Calculated properties

baddeleyite-type TiO₂ (#14), Fe_Ti defect, on 1 of 16 sublattice sites / PBEsol / theoretical highest occupied to lowest unoccupied eigenvalue gap 0.550 eV